[DFT (PBEsol)] Nb2Co (P-3m1), (0001) biaxial strain, ε = -3%: strain energy per atom = 25.11 meV per atom, avg. in-plane stress (+ = tension) = -8.761 GPa
[MACE-MPA-0 (machine-learned potential)] Co2ZrSi2 (I4/mmm), (100) biaxial strain, ε = +3%: strain energy per atom = 25.39 meV per atom, avg. in-plane stress (+ = tension) = 9.217 GPa
[r2SCAN+D3(BJ)] titanium triselenide (Cmcm), (010) biaxial strain, ε∥ = +2.4%, ε⊥ = 0: strain energy per atom = 9.595 meV per atom, avg. in-plane stress (+ = tension) = 2.958 GPa
[SevenNet-0 (machine-learned potential)] MnFeNi4Ga2 (P4/mmm), [001] axis strained uniaxially by +3%: strain energy per atom = 1.361 meV per atom, σ_uniaxial (tensile > 0) = 1.318 GPa
[EAM (force field)] Fe9CoPt2 (C2/m), (001) biaxial strain, ε = +3%: strain energy per atom = 22.38 meV per atom, avg. in-plane stress (+ = tension) = 9.593 GPa
[DFT (PBEsol)] PdAu2 (C2/m), [010] axis strained uniaxially by -1.2% (remark: doubtful): strain energy per atom = 0.496 meV per atom
[r2SCAN+D3(BJ)] ZrTeSe4 (C2/m), +3% biaxial strain in the (100) plane: strain energy per atom = 16.80 meV per atom, avg. in-plane stress (+ = tension) = 3.247 GPa
[PET-MAD-S 1.6 (machine-learned potential)] barium monoaluminate (P6_322), [0001] axis strained uniaxially by +1.2%: strain energy per atom = 1.321 meV per atom, σ_uniaxial (tensile > 0) = 2.361 GPa
[MACE-MPA-0 (machine-learned potential)] NpCo2 (Fd-3m), (001) biaxial strain, ε = +1.5%: strain energy per atom = 1.480 meV per atom, avg. in-plane stress (+ = tension) = 1.051 GPa
[N12] In4ZrTe4 (P-1), +2% uniaxial strain along [001], other dimensions held: strain energy per atom = 1.488 meV per atom, σ_uniaxial (tensile > 0) = 0.859 GPa
[r2SCAN meta-GGA] ZrMnZn3Hg (R3m), [0001] axis strained uniaxially by +2.4% (remark: doubtful): strain energy per atom = 2.671 meV per atom, σ_uniaxial (tensile > 0) = 1.797 GPa
[rev-vdW-DF2] NaTaI6 (C2/m), (010) biaxial strain, ε = +1%: strain energy per atom = 0.644 meV per atom, avg. in-plane stress (+ = tension) = 0.288 GPa
[PET-OMat-S (machine-learned potential)] Ca2Ga2O5 (Ima2), (001) biaxial strain, ε = -1%: strain energy per atom = 2.076 meV per atom, avg. in-plane stress (+ = tension) = -2.674 GPa
[SevenNet-0 (machine-learned potential)] TaNb5Mo6 (Immm), (100) biaxial strain, ε = +1.5%: strain energy per atom = 4.077 meV per atom, avg. in-plane stress (+ = tension) = 2.546 GPa
[MACE-MPA-0 (machine-learned potential)] WC-type tantalum mononitride, (10-10) biaxial strain, ε = -1.2%: strain energy per atom = 7.393 meV per atom, avg. in-plane stress (+ = tension) = -9.338 GPa
[PET-OMat-S (machine-learned potential)] rhombohedral LAO, (10-10) biaxial strain, ε∥ = +2%, ε⊥ = 0: strain energy per atom = 10.33 meV per atom, avg. in-plane stress (+ = tension) = 7.611 GPa
[HSE06 hybrid DFT] TaNb6 (I4/mmm), +1.6% biaxial strain in the (001) plane (remark: doubtful): strain energy per atom = 5.818 meV per atom
[r2SCAN meta-GGA] Ti2NbMn3 (P4/mmm), -2.25% uniaxial strain along [001]: strain energy per atom = 7.108 meV per atom, σ_uniaxial (tensile > 0) = -7.498 GPa
[GFN1-xTB (tight binding)] Ga6NP5 (P3m1), -1% biaxial strain in the (0001) plane: strain energy per atom = 2.085 meV per atom, avg. in-plane stress (+ = tension) = -1.624 GPa
[PET-OMAD-S (machine-learned potential)] YPt2Sn (P6_3/mmc), [1-100] axis strained uniaxially by +1.5%: strain energy per atom = 1.998 meV per atom, σ_uniaxial (tensile > 0) = 2.050 GPa
[CHGNet 0.3.0 (machine-learned potential)] CsRb2RhO4 (I-4m2), [001] axis strained uniaxially by -1%: strain energy per atom = 0.163 meV per atom, σ_uniaxial (tensile > 0) = -0.214 GPa
[HSE06 hybrid DFT] A15 Ti3Ir, [110] axis strained uniaxially by +1.5%: strain energy per atom = -6.788 meV per atom, σ_uniaxial (tensile > 0) = -0.014 GPa
[MACE-MPA-0 (machine-learned potential)] Mg2Ni2Al (Immm), [001], [100] shear strain component = +2.25%: strain energy per atom = 1.067 meV per atom, stress in shear = 0.975 GPa
[PET-OMat-S+D3(BJ) (machine-learned potential)] C2Cl4N3P (Cmcm), (010) biaxial strain, ε = +1.5%: strain energy per atom = 0.435 meV per atom, avg. in-plane stress (+ = tension) = 0.219 GPa